When TiPtCuIn (#216) is calculated with DFT-r2SCAN, the plasma frequency is 2.38 eV, the rms Fermi velocity is 2.89 ×10⁵ m/s and the resistivity times mean free path is 26.5 ×10⁻¹⁶ Ω m².

When Y$_2$InSe (#63) is calculated with r2SCAN+rVV10, the plasma frequency is 3.05 eV, the rms Fermi velocity is 4.41 ×10⁵ m/s, the resistivity times mean free path is 25.0 ×10⁻¹⁶ Ω m², the lowest plasma frequency is 2.48 eV, the highest plasma frequency is 3.79 eV and the resistivity times mean free path along best axis is 16.5 ×10⁻¹⁶ Ω m².

We ran r2SCAN+rVV10 on SrTa4S8 (P-1) and found that its plasma frequency is 2.35 eV, its rms Fermi velocity is 3.44 ×10⁵ m/s, its resistivity times mean free path is 32.0 ×10⁻¹⁶ Ω m², its lowest plasma frequency is 0.36 eV, its highest plasma frequency is 3.22 eV and its resistivity times mean free path along best axis is 17.4 ×10⁻¹⁶ Ω m².

We ran DFT-r2SCAN on ScHf3Zr3N8 (R-3m) and found that its plasma frequency is 5.32 eV, its rms Fermi velocity is 9.46 ×10⁵ m/s, its resistivity times mean free path is 17.0 ×10⁻¹⁶ Ω m², its lowest plasma frequency is 5.28 eV, its highest plasma frequency is 5.35 eV and its resistivity times mean free path along best axis is 16.9 ×10⁻¹⁶ Ω m².

When LaTa$_4$Ge$_2$ (#65) is calculated with DFT-r2SCAN, the plasma frequency is 3.89 eV, the rms Fermi velocity is 4.45 ×10⁵ m/s, the resistivity times mean free path is 15.5 ×10⁻¹⁶ Ω m², the lowest plasma frequency is 2.70 eV, the highest plasma frequency is 4.72 eV and the resistivity times mean free path along best axis is 10.1 ×10⁻¹⁶ Ω m².

When Mg3Pd5Ag (P63/mcm) is calculated with DFT-r2SCAN, the plasma frequency is 5.39 eV, the rms Fermi velocity is 7.38 ×10⁵ m/s, the resistivity times mean free path is 13.0 ×10⁻¹⁶ Ω m², the lowest plasma frequency is 5.38 eV, the highest plasma frequency is 5.41 eV and the resistivity times mean free path along best axis is 12.2 ×10⁻¹⁶ Ω m².

When Cu$_2$AlSe$_2$S (#9) is calculated with DFT-r2SCAN, the plasma frequency is 2.48 eV, the rms Fermi velocity is 3.03 ×10⁵ m/s, the resistivity times mean free path is 25.7 ×10⁻¹⁶ Ω m², the lowest plasma frequency is 2.20 eV, the highest plasma frequency is 2.93 eV and the resistivity times mean free path along best axis is 18.3 ×10⁻¹⁶ Ω m².

When LaPd$_2$Zn$_{10}$ (#69) is calculated with DFT-r2SCAN, the plasma frequency is 5.03 eV, the rms Fermi velocity is 5.94 ×10⁵ m/s, the resistivity times mean free path is 12.7 ×10⁻¹⁶ Ω m², the lowest plasma frequency is 4.72 eV, the highest plasma frequency is 5.34 eV and the resistivity times mean free path along best axis is 12.1 ×10⁻¹⁶ Ω m².